Calculated properties

rev-vdW-DF2 run on NbW3 (Fm-3m) finished: density of states within about 0.4 eV of the Fermi level = 0.424 states/eV per atom
DFT (PBEsol) run on Pd7Cu2 (P-31m, No. 162) finished: density of states within about 0.4 eV of the Fermi level = 1.339 states/eV per atom, shear modulus (Hill average) = 59.88 GPa, Young's modulus (Hill average) = 163.1 GPa, elastic constant C11 = 300.6 GPa, elastic constant C12 = 154.4 GPa, elastic constant C13 = 136.3 GPa
DFT (r2SCAN) run on ordered Ta0.4Nb0.6 (Fmmm, No. 69) finished: density of states within about 0.4 eV of the Fermi level = 1.355 states/eV per atom
DFT-LDA run on Zr2Sn (I4/mcm, No. 140) finished: density of states within about 0.4 eV of the Fermi level = 0.651 states/eV per atom
DFT-LDA run on ZrRh (Cmcm, No. 63) finished: density of states within about 0.4 eV of the Fermi level = 0.596 states/eV per atom
DFT (PBEsol) run on L12 PtNi3 (Pm-3m), Si substituting for Ni, 1 in 24 finished: density of states within about 0.4 eV of the Fermi level = 1.481 states/eV per atom, spin polarisation near the Fermi level = -44.96 %, largest spin moment on one atom = 0.661 μB
r2SCAN+SOC run on Pt4Zn3Al (Fmmm, No. 69) finished: density of states within about 0.4 eV of the Fermi level = 0.216 states/eV per atom
MS1 run on tetragonal yttrium disilicide, La_Y, substituted fraction x = 1/10 finished: density of states within about 0.4 eV of the Fermi level = 0.449 states/eV per atom
AM05 run on 2H-silver, Pd_Ag, substituted fraction x = 1/36 finished: density of states within about 0.4 eV of the Fermi level = 0.304 states/eV per atom
DFT (r2SCAN) run on CsCl-type RhIn (Pm-3m, No. 221), Sn_In, substituted fraction x = 1/16 finished: density of states within about 0.4 eV of the Fermi level = 0.511 states/eV per atom
optB88-vdW run on B2 ruthenium monosilicide, Pt_Si, substituted fraction x = 1/16 finished: density of states within about 0.4 eV of the Fermi level = 0.268 states/eV per atom
hybrid DFT (HSE06) run on ScRhAu2 (I-4m2, No. 119), Pd_Au (site 2 of 2), substituted fraction x = 1/16 finished: density of states within about 0.4 eV of the Fermi level = 0.341 states/eV per atom